Calculated properties

Calculations on the reaction 2 MoOCl4(g) + 4 SiH3Cl(g) → MoSi2(s) + MoO2Cl2(g) + 2 SiCl2(g) + 3 Cl2(g) + 6 H2(g) with optB88-vdW//rev-vdW-DF2 (remark: this method missed its lab check, putting depositions too far uphill) yield an electronic reaction energy of 7.75 eV, a reaction free energy with each gas at 1 bar (200 °C) of 3.99 eV, a reaction free energy with each gas at 1 bar (300 °C) of 3.29 eV and a reaction free energy with each gas at 1 bar (400 °C) of 2.58 eV. Calculations on Au on Si's site next to Sb on Si's site in diamond cubic Si [Fd-3m] (charge +1, spin 1/2, about Cs symmetry, nucleus: Au with 3 Si at 2.41 to 2.42 Å and 1 Sb at 2.61 Å, part of the defect, 2.42 Å from the atom with the most spin) with HSE06 hybrid DFT (remark: the ground state is unsure) yield a net spin on the atom (in its Voronoi cell) of 0.172 electrons, a net s spin on the atom (in its PAW sphere) of -0.002 electrons, a net p spin on the atom (in its PAW sphere) of 0.087 electrons and a net d spin on the atom (in its PAW sphere) of 0.028 electrons. Calculations on randomly placed W atoms on Ta sites in Ta (tantalum metal) [#229] (12.0 for every 100 atomic sites of the perfect crystal) with DFT (PBEsol) yield a root-mean-square displacement of the atoms from their lattice sites of 0.04 Å and a largest principal strain against the perfect crystal at equal volume (in any cell, uncertain by up to 2 points) of 0.3 %. Calculations on SiC (carborundum) [#216] (shear plane (001), shear direction [100], remaining stresses zero) with r2SCAN meta-GGA (remark: past the peak, where the crystal may have given way) yield a distance between the Si-C neighbours that the load stretches most (at 36.8% shear strain) of 1.983 Å. Calculations on an In atom (neighbours O at 2.12, 2.14, 2.20, 2.20, 2.21 and 2.25 Å; nearest metal In at 3.19 Å; 5.07 Å from the defect) at an O vacancy with one H 4.2 Å away (charge 0; as H on metal; the missing O was bonded to 2 In and 1 Ga; the metals nearest to the vacant site are Ga at 1.9 Å, Zn at 1.9 Å, Zn at 2.3 Å, In at 3.1 Å and Ga at 3.8 Å) in amorphous phase of In-Ga-Zn-O with 1:3:2 cation stoichiometry with LAK on r²SCAN geometries (remark: a learned potential made the glass; this form is never the stable one in HSE06) yield a net s spin on the atom (in its PAW sphere) of 0.003 electrons, a net p spin on the atom (in its PAW sphere) of 0.002 electrons and a net d spin on the atom (in its PAW sphere) of 0.001 electrons. Calculations on the reaction H2* → 2 H* on Si-terminated TaSi2(10-12) precovered with 9.2 Cl per nm² (1.53 nm² cell) with rev-vdW-DF2 (remark: this method missed its lab check on clean surfaces' barriers; the surface itself rearranges; the layer rearranges into a lower form than its reference; the layer has a lower arrangement that the search missed; counts from the reactant's rearranged layer; the top may be too high, as its layer is in a higher form than the reactant's; may include a further rebuilding of the surface; the layer is metastable; getting through the layer probably has a higher barrier) yield an activation barrier from the adsorbed reactant of 0.46 eV. With r²SCAN+rVV10 on r²SCAN geometries, we obtain for an added Mo atom in a-Hf2Si2O5N2 (Fermi level at the middle of the band gap) (remark: not checked against measurements; a learned potential made the glass) a most stable charge state of 2 e. Calculations on a Si dangling bond bonded to two Si atoms and one Ge atom near the interface of a HfO2/SiO2 gate stack on strained Si0.75Ge0.25(001), Si0.75Ge0.25 at the in-plane lattice constant of Si (0.4 Å into the Si0.75Ge0.25 from interface 1, the upper (001) face of Si0.75Ge0.25 against SiO2, total charge 0, reaction: Si• + HCl → Si-Cl + H) with r²SCAN+rVV10 + transition-state theory with a kT/h prefactor (remark: one path at one site in one model; the released atom ends up bonded, not free; an end point may not be fully relaxed; not checked against measurements) yield a log10 of the zero-point-corrected forward rate per second (at 125 °C) of -1.7 and a log10 of the zero-point-corrected forward rate per second (at 400 °C) of 4.5. Calculations on an O atom (bonded to 2 In, 1 Ga and 1 Zn; 2.53 Å from the defect) at an O vacancy holding one H (charge -1; as H on metal; the missing O was bonded to 2 In and 1 Zn; nearest metals In at 1.8 Å, In at 1.9 Å, Zn at 2.2 Å, Ga at 2.8 Å and Ga at 3.0 Å) in non-crystalline InGaZnO4 with r2SCAN meta-GGA (remark: not checked against measurements; a learned potential made the glass; the structure isn't a minimum in HSE06; it may ionize in a larger cell; metals trap two of the electrons, and in HSE06 such forms are almost never as stable as charge +1; without the cell's charged background, about 0.2 eV higher per unit of positive charge; with the core hole its sign may differ) yield an initial-state O 1s binding-energy shift (relative to its element's mean in the defect-free film) of -0.28 eV and an initial-state O 1s binding-energy shift (relative to the same atom without the defect) of 0.02 eV. Calculations on Mn on Al's site at the As core of the 30° Shockley partial in AlAs (aluminium arsenide) [#216] (Burgers vector 1/6⟨112⟩, line along ⟨110⟩, glide plane (111), core structure: glide set, with its core atoms paired along the line, one defect per 16.1 Å of line) with r2SCAN meta-GGA (remark: this method missed its lab check in Si; includes the potential of a charged line, which depends on the cell) yield a binding energy to the dislocation (positive if they attract, charge -1) of 0.54 eV. Calculations on interstitial H near the interface of amorphous Al2O3 on monolayer MoS2 (0.4 Å into the monolayer MoS2 from interface 2, bonded to 1 O at charge +1, bonded to 1 Al at charge -1, Fermi level at the VBM of monolayer MoS2, against H2 molecules) with r²SCAN+rVV10 (remark: one site in one model; not converged with the cell's size; its depth differs with its charge; not checked against measurements) yield a formation energy (charge -1) of 1.55 eV. With rev-vdW-DF2, we obtain for SiHI2 adsorbed on Si-terminated C54-TiSi2(111) precovered with 10.3 Cl per nm² (1.36 nm² cell) (remark: the surface itself rearranges; the layer has a lower arrangement that the search missed; may include a further rebuilding of the surface) a net Bader charge on the adsorbate of 0.06 e, a work function change on adsorption of -0.06 eV and a highest harmonic wavenumber of the adsorbate of 2145 cm-1. Calculations on loss of one H atom from adsorbed CH3CH2CH2CH to the surface, forming CH3CH2CH2C* and H*, on Al-terminated Ni2Al3(10-11) with optB88-vdW//rev-vdW-DF2 (remark: not checked against measurements) yield a reaction energy (each species adsorbed separately) of -0.43 eV. Calculations on (Gd_Hf, V_O) defect pair at the 180° domain wall parallel to (100) in the polar orthorhombic Pca2₁ phase of Hf0.5Zr0.5O2 (tetragonal pattern of opposite sign on the two sides, aligned polar layers, cation types alternating layer by layer along c, two-site defect carrying charge +1 at (0, 0, 0) and (0.25, -0.25, 0.25) in the high-symmetry nonpolar cell, 3-coordinate O position, 1 defect per 51 Å² of DW) with PBEsol on r²SCAN+rVV10 geometries (remark: not checked against measurements; the wall slides freely from some places; uncorrected for its images' field, which can attract the wall) yield a binding energy to the wall (positive if they attract) of 1.238 eV. Calculations on an O atom (of a hydroxyl; neighbours Ga at 1.87 Å (which has 4 O), Ga at 1.96 Å (6 O); H at 0.976 Å; 0.98 Å from the defect) at interstitial H (charge +1; as a hydroxyl; nearest metals Ga at 2.4 Å, Ga at 2.5 Å, In at 3.0 Å, Ga at 3.2 Å and Ga at 3.3 Å) in amorphous In-Ga oxide (In:Ga = 1:2) (1 eV broadening, energy scale calibrated to ZnO's measured peak) with r²SCAN with a full core hole (remark: such values missed their lab check; a learned potential made the glass; includes a lasting rearrangement of the glass) yield an onset of the O K-edge absorption (where the cross-section reaches 0.25 Mb) of 534.27 eV, a centroid of the O K-edge absorption (over 528 to 548 eV) of 539.63 eV and a peak energy of the O K-edge absorption (the only peak) of 537.6 eV. With r²SCAN ΔSCF on r²SCAN+rVV10 geometries, we obtain for an F atom (in C5HF6O2; bonded to C; F-C 1.35 Å; one of 3 alike) of reacted hexafluoroacetylacetone (enol) (split into C5HF6O2 (on Ga and O) and H (on O)) on bare β-Ga2O3(010) (coverage 0.73 per nm²) (remark: not checked against measurements; the surface is metastable, as it has a lower form; other products may be lower) a core-level F 1s binding-energy shift (relative to F bonded to C in gaseous Hhfac, F-C 1.35 Å) of -1.11 eV, an initial-state part of the F 1s shift (relative to F bonded to C in gaseous Hhfac, F-C 1.35 Å) of -0.15 eV and a final-state (screening) part of the F 1s shift (relative to F bonded to C in gaseous Hhfac, F-C 1.35 Å) of -0.96 eV.